First-principles data

Q: What does r2SCAN0 give for LuAuTe2 in R-3m, #166?
A: The computed energy gap is 2.52 eV.

Task: estimate the HSE result for GeSi3 in Cmcm, #63.
Answer: computed energy gap 1.07 eV

Task: estimate the PBE0 result for In4Al2PBi5 in P3m1, #156 (in the In4Al2PSb5 lattice) (remark: doubtful).
Answer: computed energy gap 0.19 eV

Q: What does GGA-PBEsol give for SrMgIrGa in R3m, #160 (in the SrMgNiGa lattice)?
A: The computed energy gap is 0.00 eV.

Q: What does BEEF-vdW give for Ca2Pd3 in Immm?
A: The computed energy gap is 0.00 eV.

Q: What does HSE give for KAuSe2 in P4/mbm, #127?
A: The computed energy gap is 1.75 eV.

Q: What does GGA-PBEsol give for Hf2Au3Rh in P4mm, #99?
A: The computed energy gap is 0.00 eV.

Task: estimate the GGA-PBEsol result for RbAuO2 in Cmcm, #63.
Answer: computed energy gap 1.57 eV

Q: What does DD-RSH-CAM give for Cs2Sb2STe2Se in P1 (on the lattice of Rb2Sb2STe2Se)?
A: The computed energy gap is 2.15 eV.

Q: What does GGA-PBEsol give for Ba2MgCa in Imm2, #44?
A: The computed energy gap is 0.00 eV.

Q: What does HSE give for Ir2CuSn in Fm-3m, #225?
A: The computed energy gap is 0.00 eV.

Task: estimate the HSE result for HfIrCo4 in F-43m, #216.
Answer: computed energy gap 0.00 eV

Task: estimate the HSE result for RbCsSc2S4 in P-6m2, #187.
Answer: computed energy gap 2.72 eV

Task: estimate the HSE result for Ca2La4Mn2ON in I4/mmm.
Answer: computed energy gap 0.00 eV

Q: What does r²SCAN give for rock-salt barium monotelluride in Fm-3m, #225 (+1.5% (001) biaxial strain, out-of-plane dimension fixed)?
A: The computed energy gap is 2.03 eV.

Q: What does HSE give for RbAgZnSe2 in Cmme, #67?
A: The computed energy gap is 2.49 eV.

Q: What does HSE give for GeSi2 in I-4m2, #119 (uniaxial strain ∥ [001]: +1.2%)?
A: The computed energy gap is 1.06 eV.

Task: estimate the HSE12 result for NbVSi in P4/nmm, #129.
Answer: computed energy gap 0.00 eV

Task: estimate the HISS result for Li2ReCl6 in R-3.
Answer: computed energy gap 3.75 eV

Task: estimate the HSE03 result for NiSb2 in Pnnm.
Answer: computed energy gap 0.00 eV

Task: estimate the LDA result for Cs2NbF4 in I4/mmm.
Answer: computed energy gap 0.00 eV

Q: What does GFN1-xTB (tight binding) give for 10H-SiC in P3m1 (+1% biaxial strain in the (10-10) plane)?
A: The computed energy gap is 2.21 eV.
Measurements on unstrained SiC (hexagonal, P63mc) find a band gap of 2.86 eV (single crystal, 300 K, indirect, optical absorption).

Task: estimate the rVV10 result for In3Ga2As4Sb in R3m, #160.
Answer: computed energy gap 0.00 eV

Task: estimate the HSE result for LaAuGa6 in P4/mmm, #123 (+2% biaxial strain parallel to (100)).
Answer: computed energy gap 0.00 eV